Calculated properties

With DFT-PBEsol, we obtain for Zn4P2BrCl in I-4 a polycrystalline longitudinal elastic wave velocity v_l of 4.216 km s⁻¹, a v_t (polycrystal) of 2.107 km s⁻¹ and a Debye characteristic temperature from elastic data of 250.7 K.
With DFT-r2SCAN, we obtain for neutral V_Ba in Fe₃LaBa₂O₉ in P-3m1, #164 (cell size N_atoms = 45) an average nearest-neighbor outward relaxation at the defect site of 0.036 Å and a max. displacement of host atoms of 0.076 Å.